First-principles data

Compound; System; Theory; Remark; Result
low-density amorphous InGaZnO4 (5.53 g/cm³); "metal with a share of the trapped electrons at an O vacancy holding one H (charge -1; with two electrons trapped on metals)"; LAK ΔSCF on r2SCAN geometries; "not checked against measurements; a learned potential made the glass; some sites may ionize in a larger cell; some sites include a lasting rearrangement of the glass; most sites are probably less stable than at charge +1"; Ga 2p XPS BE shift variability between sites where the probed atom is Ga (1 SD, n = 5) 0.32 eV
amorphous 3:1:1 indium-gallium-zinc oxide; "nearest metal to an H on metal at an O vacancy holding one H (charge -1; with two electrons trapped on metals)"; LAK ΔSCF on r2SCAN geometries; "not checked against measurements; a learned potential made the glass; most sites may ionize in a larger cell; some sites include a lasting rearrangement of the glass; most sites are probably less stable than at charge +1"; "Ga 2p XPS BE shift variability between sites where the probed atom is Ga (1 SD, n = 5) 0.25 eV; In 3d XPS BE shift variability between sites where the probed atom is In (1 SD, n = 11) 0.20 eV"
amorphous In-Ga-Zn oxide (In:Ga:Zn = 1:3:2); "nearest metal to an H on metal at an O vacancy holding one H (charge -1; with two electrons trapped on metals)"; r2SCAN ΔSCF; "not checked against measurements; a learned potential made the glass; some sites may ionize in a larger cell; some sites include a lasting rearrangement of the glass; most sites are probably less stable than at charge +1"; Ga 2p XPS BE shift variability between sites where the probed atom is Ga (1 SD, n = 15) 0.20 eV
amorphous Ga-Zn-O with Ga:Zn = 5:1; nearest metal to an H on metal at an O vacancy holding one H (charge +1); r2SCAN ΔSCF; "not checked against measurements; a learned potential made the glass; some sites include a lasting rearrangement of the glass"; Ga 2p XPS BE shift variability between sites where the probed atom is Ga (1 SD, n = 24) 0.29 eV
amorphous 1:1:2 indium-gallium-zinc oxide; nearest metal to an H on metal at an O vacancy holding one H (charge +1); HSE06 ΔSCF on r2SCAN geometries; "not checked against measurements; a learned potential made the glass; some sites include a lasting rearrangement of the glass"; "Ga 2p XPS BE shift variability between sites where the probed atom is Ga (1 SD, n = 9) 0.20 eV; Zn 2p XPS BE shift variability between sites where the probed atom is Zn (1 SD, n = 12) 0.24 eV"